First-principles data

C12H16AuNS (P-1) was studied in r²SCAN+rVV10, where its heat of formation equals -0.04 eV/atom.

In experiments on CoNi (Fm-3m), the ordered moment is 1.8 μB (for Co, neutron diffraction) and the ordered moment is 0.6 μB (for Ni, neutron diffraction). CoNi (No. 166) was studied in DFT-r2SCAN, where its local magnetic moment on Co equals 1.93 μ_B and its local magnetic moment on Ni equals 0.78 μ_B.

Nb₂RuPd (No. 123) was studied in DFT-r2SCAN, where its closest Nb–Ru contact distance equals 2.72 Å and its closest Pd–Pd contact distance equals 2.89 Å.

Within r²SCAN+rVV10, Sc₅Te₄ (No. 87) is found to have an average volume per atom of 26.7 Å³ per atom.